First-principles data

Task: estimate the DFT (r2SCAN) result for the (001) surface of epsilon1-Cu3Ge (Pmmn) (remark: on (001), next to Cu).
Answer: DFT-r2SCAN reaction barrier for H$_2$ dissociation starting from the free molecule and clean surface 0.75 eV, TS energy for H$_2$ bond scission calculated with the r2SCAN meta-GGA 0.75 eV and energy of dissociatively adsorbed H$_2$ with adjacent fragments, using the r²SCAN functional 0.33 eV

Task: estimate the DFT (r2SCAN) result for the (0001) surface of LiMgNiZn3 (P3m1) (remark: on the Mg side of (0001), next to Mg and Ni).
Answer: DFT-r2SCAN reaction barrier for H$_2$ dissociation starting from the free molecule and clean surface 0.41 eV, energy of dissociatively adsorbed H$_2$ with adjacent fragments, using the r²SCAN functional -0.32 eV and TS energy for H$_2$ bond scission calculated with the r2SCAN meta-GGA 0.41 eV

Q: What does DFT (r2SCAN) give for a (0001)-oriented Zn$_2$CdNi$_3$Mg$_6$Sb$_3$Te$_6$ surface (#156) (remark: on the first side of (0001), nearest to Cd and Ni)?
A: The DFT-r2SCAN reaction barrier for H$_2$ dissociation starting from the free molecule and clean surface is 0.26 eV and the TS energy for H$_2$ bond scission calculated with the r2SCAN meta-GGA is 0.26 eV.

Q: What does DFT (r2SCAN) give for the (11-22) surface of Ni2SnSb (P-6m2) (remark: on (11−22), next to Ni)?
A: The DFT-r2SCAN reaction barrier for H$_2$ dissociation starting from the free molecule and clean surface is 0.09 eV, the r2SCAN E$_{act}$ for H$_2$_ads dissociation is 0.35 eV, the TS energy for H$_2$ bond scission calculated with the r2SCAN meta-GGA is 0.09 eV and the energy of dissociatively adsorbed H$_2$ with adjacent fragments, using the r²SCAN functional is 0.03 eV.

Q: What does DFT (r2SCAN) give for a (121)-oriented KGeTaO$_5$ surface (#2) (remark: on (121), next to K, O and Ta)?
A: The DFT-r2SCAN reaction barrier for H$_2$ dissociation starting from the free molecule and clean surface is 0.1 eV, the r2SCAN E$_{act}$ for H$_2$_ads dissociation is 0.25 eV and the TS energy for H$_2$ bond scission calculated with the r2SCAN meta-GGA is 0.10 eV.

Task: estimate the DFT (r2SCAN) result for a (119)-oriented In$_3$Au$_7$Pd$_8$ surface (#38) (remark: on the first side of (119), with the saddle 0.16 eV below the gas).
Answer: DFT-r2SCAN reaction barrier for H$_2$ dissociation starting from the free molecule and clean surface 0 eV

Q: What does DFT (r2SCAN) give for a (001)-oriented YPbO surface (#129) (remark: on the Y side of (001), nearest to Y)?
A: The DFT-r2SCAN reaction barrier for H$_2$ dissociation starting from the free molecule and clean surface is 0.14 eV.

Task: estimate the DFT (r2SCAN) result for a (001)-oriented V$_5$Cr$_2$Al$_4$GaO$_{18}$ surface (#2) (remark: on (001), nearest to Ga and O).
Answer: DFT-r2SCAN reaction barrier for H$_2$ dissociation starting from the free molecule and clean surface 0.28 eV, r2SCAN E$_{act}$ for H$_2$_ads dissociation 0.58 eV and TS energy for H$_2$ bond scission calculated with the r2SCAN meta-GGA 0.28 eV

Task: estimate the DFT (r2SCAN) result for a (10-10)-oriented Zn$_3$Ni surface (#194) (remark: on (10−10), nearest to Ni).
Answer: DFT-r2SCAN reaction barrier for H$_2$ dissociation starting from the free molecule and clean surface 0.62 eV and TS energy for H$_2$ bond scission calculated with the r2SCAN meta-GGA 0.62 eV

Q: What does DFT (r2SCAN) give for the (01-12) surface of Sc2V4O9 (P-3c1) (remark: on (01−12), next to O and V)?
A: The DFT-r2SCAN reaction barrier for H$_2$ dissociation starting from the free molecule and clean surface is 0.44 eV, the r2SCAN E$_{act}$ for H$_2$_ads dissociation is 0.70 eV, the TS energy for H$_2$ bond scission calculated with the r2SCAN meta-GGA is 0.44 eV and the energy of dissociatively adsorbed H$_2$ with adjacent fragments, using the r²SCAN functional is 0.18 eV.

Task: estimate the DFT (r2SCAN) result for the (100) surface of Rb2Cr2O7 (C2/c) (remark: on (100), nearest to O).
Answer: DFT-r2SCAN reaction barrier for H$_2$ dissociation starting from the free molecule and clean surface 1.34 eV, energy of dissociatively adsorbed H$_2$ with adjacent fragments, using the r²SCAN functional 0.07 eV and TS energy for H$_2$ bond scission calculated with the r2SCAN meta-GGA 1.34 eV

Task: estimate the DFT (r2SCAN) result for the (0001) surface of Ti2Nb4Cd4Al2C3 (P-3m1) (remark: on (0001), next to Cd).
Answer: DFT-r2SCAN reaction barrier for H$_2$ dissociation starting from the free molecule and clean surface 1.77 eV, energy of dissociatively adsorbed H$_2$ with adjacent fragments, using the r²SCAN functional 1.00 eV and TS energy for H$_2$ bond scission calculated with the r2SCAN meta-GGA 1.77 eV

Q: What does DFT (r2SCAN) give for the (100) surface of Sr5LaV2O7N3 (P21) (remark: on (100), next to O and Sr)?
A: The DFT-r2SCAN reaction barrier for H$_2$ dissociation starting from the free molecule and clean surface is 0.02 eV, the r2SCAN E$_{act}$ for H$_2$_ads dissociation is 0.15 eV, the TS energy for H$_2$ bond scission calculated with the r2SCAN meta-GGA is 0.02 eV and the energy of dissociatively adsorbed H$_2$ with adjacent fragments, using the r²SCAN functional is -0.37 eV.

Q: What does DFT (r2SCAN) give for a (0001)-oriented SnAl$_5$Ba$_5$ surface (#187) (remark: on the Ba side of (0001), next to Al and Ba)?
A: The DFT-r2SCAN reaction barrier for H$_2$ dissociation starting from the free molecule and clean surface is 0.3 eV, the TS energy for H$_2$ bond scission calculated with the r2SCAN meta-GGA is 0.30 eV and the energy of dissociatively adsorbed H$_2$ with adjacent fragments, using the r²SCAN functional is -0.74 eV.

Q: What does DFT (r2SCAN) give for a (111)-oriented Au$_6$NiLi surface (#225) (remark: on the NiAu3 side of (111), with the saddle 0.12 eV below the gas)?
A: The DFT-r2SCAN reaction barrier for H$_2$ dissociation starting from the free molecule and clean surface is 0 eV.

Q: What does DFT (r2SCAN) give for the (001) surface of LaSbSe (P4/nmm) (remark: on (001), next to La and Se)?
A: The DFT-r2SCAN reaction barrier for H$_2$ dissociation starting from the free molecule and clean surface is 1.94 eV, the r2SCAN E$_{act}$ for H$_2$_ads dissociation is 2.05 eV, the TS energy for H$_2$ bond scission calculated with the r2SCAN meta-GGA is 1.94 eV and the energy of dissociatively adsorbed H$_2$ with adjacent fragments, using the r²SCAN functional is 1.93 eV.

Task: estimate the DFT (r2SCAN) result for a (001)-oriented GaTcGe surface (#63) (remark: on (001), with the saddle 0.84 eV below the gas).
Answer: DFT-r2SCAN reaction barrier for H$_2$ dissociation starting from the free molecule and clean surface 0 eV

Task: estimate the DFT (r2SCAN) result for a (111)-oriented Pd$_{20}$Mg$_3$Si$_6$ surface (#216) (remark: on the MgPd6 side of (111), with the saddle 0.18 eV below the gas).
Answer: DFT-r2SCAN reaction barrier for H$_2$ dissociation starting from the free molecule and clean surface 0 eV

Q: What does DFT (r2SCAN) give for a (010)-oriented GaWB surface (#63) (remark: on (010), nearest to Ga)?
A: The DFT-r2SCAN reaction barrier for H$_2$ dissociation starting from the free molecule and clean surface is 0.09 eV and the TS energy for H$_2$ bond scission calculated with the r2SCAN meta-GGA is 0.09 eV.

Q: What does DFT (r2SCAN) give for a (010)-oriented Ti$_2$Si$_3$S surface (#63) (remark: on (010), next to S and Ti)?
A: The DFT-r2SCAN reaction barrier for H$_2$ dissociation starting from the free molecule and clean surface is 1.42 eV, the TS energy for H$_2$ bond scission calculated with the r2SCAN meta-GGA is 1.42 eV and the energy of dissociatively adsorbed H$_2$ with adjacent fragments, using the r²SCAN functional is 1.11 eV.

Q: What does DFT (r2SCAN) give for a (100)-oriented β-tetraphosphorus trisulfide diiodide surface (remark: on (100), next to P and S)?
A: The DFT-r2SCAN reaction barrier for H$_2$ dissociation starting from the free molecule and clean surface is 1.33 eV, the energy of dissociatively adsorbed H$_2$ with adjacent fragments, using the r²SCAN functional is 0.25 eV and the TS energy for H$_2$ bond scission calculated with the r2SCAN meta-GGA is 1.33 eV.

Task: estimate the DFT (r2SCAN) result for a (001)-oriented BiRh$_2$Sb surface (#11) (remark: on (001), nearest to Rh).
Answer: DFT-r2SCAN reaction barrier for H$_2$ dissociation starting from the free molecule and clean surface 0.03 eV

Q: What does DFT (r2SCAN) give for a (1-22)-oriented Mg$_3$Y$_6$O$_2$N$_2$Se$_6$F$_2$ surface (#2) (remark: on (1−22), next to N and Y)?
A: The DFT-r2SCAN reaction barrier for H$_2$ dissociation starting from the free molecule and clean surface is 0.19 eV, the r2SCAN E$_{act}$ for H$_2$_ads dissociation is 0.36 eV, the TS energy for H$_2$ bond scission calculated with the r2SCAN meta-GGA is 0.19 eV and the energy of dissociatively adsorbed H$_2$ with adjacent fragments, using the r²SCAN functional is -0.27 eV.

Q: What does DFT (r2SCAN) give for the (001) surface of Ti2TaC3 (P4/nmm) (remark: on (001), next to C and Ta)?
A: The DFT-r2SCAN reaction barrier for H$_2$ dissociation starting from the free molecule and clean surface is 0.84 eV, the r2SCAN E$_{act}$ for H$_2$_ads dissociation is 0.90 eV, the TS energy for H$_2$ bond scission calculated with the r2SCAN meta-GGA is 0.84 eV and the energy of dissociatively adsorbed H$_2$ with adjacent fragments, using the r²SCAN functional is 0.76 eV.

Task: estimate the DFT (r2SCAN) result for a (01-11)-oriented Al$_2$Ni$_2$Si surface (#164) (remark: on (01−11), next to Ni).
Answer: DFT-r2SCAN reaction barrier for H$_2$ dissociation starting from the free molecule and clean surface 0.08 eV, r2SCAN E$_{act}$ for H$_2$_ads dissociation 0.23 eV and TS energy for H$_2$ bond scission calculated with the r2SCAN meta-GGA 0.08 eV

Q: What does DFT (r2SCAN) give for the (001) surface of Cu2PtSiSe4 (I-42m) (remark: on (001), next to Cu and Pt)?
A: The DFT-r2SCAN reaction barrier for H$_2$ dissociation starting from the free molecule and clean surface is 0.4 eV and the TS energy for H$_2$ bond scission calculated with the r2SCAN meta-GGA is 0.40 eV.

Task: estimate the DFT (r2SCAN) result for the (110) surface of La3Si2O (C2/c) (remark: on (110), with the saddle 0.07 eV below the gas).
Answer: DFT-r2SCAN reaction barrier for H$_2$ dissociation starting from the free molecule and clean surface 0 eV

Task: estimate the DFT (r2SCAN) result for a (001)-oriented MoZnTeO$_6$ surface (#18) (remark: on (001), nearest to Mo and O).
Answer: DFT-r2SCAN reaction barrier for H$_2$ dissociation starting from the free molecule and clean surface 1.56 eV, energy of dissociatively adsorbed H$_2$ with adjacent fragments, using the r²SCAN functional 1.21 eV and TS energy for H$_2$ bond scission calculated with the r2SCAN meta-GGA 1.56 eV

Task: estimate the DFT (r2SCAN) result for the (100) surface of AlTa4Te4 (Pbam) (remark: on (100), nearest to Ta and Te).
Answer: DFT-r2SCAN reaction barrier for H$_2$ dissociation starting from the free molecule and clean surface 1.12 eV and TS energy for H$_2$ bond scission calculated with the r2SCAN meta-GGA 1.12 eV

Q: What does DFT (r2SCAN) give for a (010)-oriented Cd$_2$Ti$_2$B$_3$ surface (#63) (remark: on (010), next to Cd)?
A: The DFT-r2SCAN reaction barrier for H$_2$ dissociation starting from the free molecule and clean surface is 1.24 eV, the energy of dissociatively adsorbed H$_2$ with adjacent fragments, using the r²SCAN functional is 0.77 eV and the TS energy for H$_2$ bond scission calculated with the r2SCAN meta-GGA is 1.24 eV.

Q: What does the study of a molecule's splitting in DFT (r2SCAN, on a path from the gas that only a learned potential relaxed) give for a (001)-oriented WSr$_4$O$_7$ surface (#4) (remark: on (001))?
A: The DFT-r2SCAN reaction barrier for H$_2$ dissociation starting from the free molecule and clean surface is 0 eV.

Q: What does DFT (r2SCAN) give for a (010)-oriented Zn$_2$MgO$_3$ surface (#9) (remark: on (010), nearest to O and Zn)?
A: The DFT-r2SCAN reaction barrier for H$_2$ dissociation starting from the free molecule and clean surface is 0.04 eV, the r2SCAN E$_{act}$ for H$_2$_ads dissociation is 0.26 eV and the TS energy for H$_2$ bond scission calculated with the r2SCAN meta-GGA is 0.04 eV.